Simulation summary

According to LDA, the (10-10) surface of Ru₃Ir [P6₃/mmc] (9.3 Å film) has a work function Φ of 5.40 eV.

At the GW (G0W0@r2SCAN) level, a neutral cobalt vacancy in Cs₂Pd₂CoS₄ [Fmmm] (36-atom cell) shows a calculated largest energy gap near the Fermi level of 1.232 eV and a calculated HOMO-LUMO energy gap ΔE_HL of 1.232 eV.

According to r²SCAN, the (10-10) surface of Ti₅Ta [P-62m] (4.3 Å film) has a calculated bandgap of 0.00 eV.

At the PBEsol level, gallium at the zinc position in ZnBF₅ [C2/c] (1 in 4) shows a total magnetization of the cell of 1 Bohr magnetons and a largest atomic spin magnetic moment of 0.278 Bohr magnetons.

At the PBEsol level, the (110) surface of IrNi₄Zn₅ [P4/mmm] (8.3 Å film) shows a surface formation energy of 1.76 J/m2.

According to PBEsol, AgCu [R-3m] has a cell volume per atom of 14.2 Å3/atom.

At the MVS level, the (11-20) surface of Y₃Sb₂S [P-3m1] (12.5 Å film) shows a calculated bandgap of 0.00 eV.

At the r²SCAN level, a neutral O interstitial in Ca6Pt5Au [Immm] (24-atom cell) shows an electronic DOS in a window of about ±0.4 eV centered on the Fermi energy of 0.227 states/eV per atom.

At the MS-B86bl level, the (001) surface of Sc₂ZrN₃ [Immm] (19.1 Å film) shows an electronic DOS in a window of about ±0.2 eV centered on the Fermi energy of 0.232 states/eV per atom.

At the r²SCAN level, Fe substituting for Ni in Ba3CaNi [R-3m] (1 in 7) shows an electronic DOS in a window of about ±0.4 eV centered on the Fermi energy of 0.819 states/eV per atom, a spin polarization around the Fermi energy of -0.46 %, a total magnetization of the cell of 1.33 Bohr magnetons and a largest atomic spin magnetic moment of 2.846 Bohr magnetons.

At the LDA level, the (10-10) surface of CaCdPb [P-62m] (6.7 Å film) (remark: doubtful) shows an electronic DOS in a window of about ±0.2 eV centered on the Fermi energy of 0.645 states/eV per atom.

According to HSE06, the neutral carbon self-interstitial in Ti₂NbCN₂ [I4/mmm] (30-atom cell, from the pure elements) (remark: doubtful: it includes the strain energy of another functional's geometry) has a ΔE_f of 4.73 eV.

At the SOGGA level, La₂Zn₅Al₃ [P-4m2] shows an electronic DOS in a window of about ±0.4 eV centered on the Fermi energy of 0.456 states/eV per atom.

According to LDA, Ba₂Mg₆Si₂Ge [Amm2] has an electronic DOS in a window of about ±0.4 eV centered on the Fermi energy of 0.395 states/eV per atom.

According to optB88-vdW, Na substituting for Si in CsCl-type RuSi [Pm-3m] (1 in 16) (remark: doubtful) has an electronic DOS in a window of about ±0.4 eV centered on the Fermi energy of 0.241 states/eV per atom.

At the PET-OMAD-S (machine-learned potential) level, RbAuS₂ [Cmcm] shows a ΔH_f of -0.59 eV per atom.

According to HSE06, tin at the nickel position in Ti₃NiS₆ [P-31c] (1 in 4) has a substitution energy E_sub of 0.09 eV.

According to r2SCAN+rVV10, zinc at the aluminum position (site 1 of 2) in Ga₄Al₃Sb₇ [P1] (1 in 6) (remark: doubtful) has a substitution energy E_sub of 0.53 eV.

According to r²SCAN, Cd substituting for In in La4RhIn [C2/c] (1 in 4) has an electronic DOS in a window of about ±0.4 eV centered on the Fermi energy of 0.968 states/eV per atom.

At the SOGGA11 level, Ti₃Fe₄Ga [P4/mmm] (remark: doubtful) shows an electronic DOS in a window of about ±0.4 eV centered on the Fermi energy of 0.746 states/eV per atom.

According to HSE06, the (110) surface of LuZn₂ [Imma] (9.1 Å film) has a work function Φ of 3.44 eV.

At the LDA level, TaSe₂H [R3m] shows a m_h* (harmonic average over directions) of 1.325 m0.

At the r2SCAN+SOC level, the (100) surface of SrLa₂Sn₂ [P4/mbm] (9.0 Å film) shows a surface formation energy of 0.93 J/m2.

At the r2SCAN+rVV10 level, YHfSb [P4/nmm] (remark: doubtful: it includes the strain energy of another functional's geometry) shows a ΔH_f of -0.87 eV per atom.